Simulation summary

Calculations on the (010) surface of CdBeTe2 (Pna21) with r2SCAN (remark: on (010), nearest to Be and Te) yield a ΔE‡_diss from H2(g) (r²SCAN) of 1.24 eV, a final-state energy for H2 dissociation onto adjacent sites (r2SCAN) of 1.11 eV and an energy of the H2 dissociation transition state with the r2SCAN functional of 1.24 eV. With the study of a molecule's splitting in DFT (r²SCAN, on a path from the gas that only a learned potential relaxed), we obtain for a (10-14) slab of rhombohedral niobium oxide (Nb3O) (#167) (remark: on (10−14)) a ΔE‡_diss from H2(g) (r²SCAN) of 0 eV. Calculations on the monoclinic WAs2Te2O10(001) surface (#15) with r2SCAN (remark: on (001), next to O and Te) yield a ΔE‡_diss from H2(g) (r²SCAN) of 1.224 eV, a final-state energy for H2 dissociation onto adjacent sites (r2SCAN) of 0.05 eV and an energy of the H2 dissociation transition state with the r2SCAN functional of 1.22 eV. Calculations on the orthorhombic ordered Mg0.5Zn0.5S(010) surface (#33) with r2SCAN (remark: on (010), next to S and Zn) yield a ΔE‡_diss from H2(g) (r²SCAN) of 1.194 eV, a r²SCAN barrier height ΔE‡ for dissociating adsorbed H2 of 1.34 eV, an energy of the H2 dissociation transition state with the r2SCAN functional of 1.19 eV and a final-state energy for H2 dissociation onto adjacent sites (r2SCAN) of 0.96 eV. Calculations on the Cr3S4-type FeTi2S4(100) surface with r2SCAN (remark: on (100), next to Fe and S) yield a ΔE‡_diss from H2(g) (r²SCAN) of 1.013 eV, a r²SCAN barrier height ΔE‡ for dissociating adsorbed H2 of 1.46 eV, an energy of the H2 dissociation transition state with the r2SCAN functional of 1.01 eV and a final-state energy for H2 dissociation onto adjacent sites (r2SCAN) of 0.73 eV. With the study of a molecule's splitting in DFT (r²SCAN, on a path from the gas that only a learned potential relaxed), we obtain for a (201) slab of tetragonal titanium rhenium boride (Ti2ReB2) (#127) (remark: on (201)) a ΔE‡_diss from H2(g) (r²SCAN) of 0 eV. Calculations on the stannite-type Cu2CdGeTe4(110) surface with r2SCAN (remark: on (110), next to Cu) yield a ΔE‡_diss from H2(g) (r²SCAN) of 0.6 eV, a r²SCAN barrier height ΔE‡ for dissociating adsorbed H2 of 0.79 eV and an energy of the H2 dissociation transition state with the r2SCAN functional of 0.60 eV. Calculations on a (0001) slab of hexagonal indium tantalum sulfide (InTaS2) (#187) with r2SCAN (remark: on (0001), next to In) yield a ΔE‡_diss from H2(g) (r²SCAN) of 1.654 eV, an energy of the H2 dissociation transition state with the r2SCAN functional of 1.65 eV and a final-state energy for H2 dissociation onto adjacent sites (r2SCAN) of 1.29 eV. With the study of a molecule's splitting in DFT (r²SCAN, on a path from the gas that only a learned potential relaxed), we obtain for the AlB2-type gadolinium diboride(10-11) surface (remark: on (10−11)) a ΔE‡_diss from H2(g) (r²SCAN) of 0 eV. With r2SCAN, we obtain for the (001) surface of Ce2Ni5C3 (P4/mbm) (remark: on the Ni4C3 side of (001), with the saddle 0.16 eV below the gas) a ΔE‡_diss from H2(g) (r²SCAN) of 0 eV. Calculations on the hexagonal Ti2CSe(0001) surface (#194) with r2SCAN (remark: on (0001), with the saddle 0.10 eV below the gas) yield a ΔE‡_diss from H2(g) (r²SCAN) of 0 eV. Calculations on the (100) surface of ZrTe2 (Fd-3m) with r2SCAN (remark: on (100), nearest to Te) yield a ΔE‡_diss from H2(g) (r²SCAN) of 1.144 eV.